crystal, symmetry, method, result
Ba3MnO9Pu2, "P321, no. 150", r²SCAN+U, nearest neighbours (Pu–O) 2.11 Å; nearest neighbours (Mn–O) 2.12 Å; nearest neighbours (Ba–O) 2.89 Å
Au2Mg3, "I4/mmm, no. 139", DFT-r2SCAN, nearest neighbours (Mg–Au) 2.77 Å
Rh3Sn2Zr2, "R3m, no. 160", DFT-r2SCAN, nearest neighbours (Zr–Rh) 2.72 Å; nearest neighbours (Rh–Sn) 2.73 Å
AlFeHfPt, "F-43m, no. 216", DFT-r2SCAN, nearest neighbours (Fe–Al) 2.71 Å; nearest neighbours (Hf–Fe) 2.71 Å; nearest neighbours (Hf–Pt) 2.71 Å
C6H18AsCl2NSi2, "P-1, no. 2", r²SCAN+rVV10, nearest neighbours (H–C) 1.09 Å; nearest neighbours (N–Si) 1.78 Å; nearest neighbours (N–As) 1.80 Å; nearest neighbours (As–Cl) 2.24 Å
C2SbY3, "P6_3/mmc, no. 194", DFT-r2SCAN, nearest neighbours (Y–C) 2.42 Å; nearest neighbours (Y–Sb) 3.34 Å
C15H15N3O2, "P-1, no. 2", r²SCAN+rVV10, nearest neighbours (H–O) 1.02 Å; nearest neighbours (C–H) 1.08 Å; nearest neighbours (C–O) 1.22 Å; nearest neighbours (N–N) 1.28 Å; nearest neighbours (C–N) 1.35 Å; nearest neighbours (C–C) 1.37 Å
Ag4Au4Sr3, "Immm, no. 71", DFT-r2SCAN, nearest neighbours (Ag–Au) 2.70 Å; nearest neighbours (Sr–Au) 3.28 Å